At the DFT-r2SCAN level, a CuInP2S6-type monolayer of CuInP2S6 (at -2% biaxial strain, in a form with the mobile ion in the middle plane, moved towards the other metal, on the polar form's lattice) (remark: not checked against measurements) shows an energy relative to the polar form of 230.27 meV per 10-atom cell.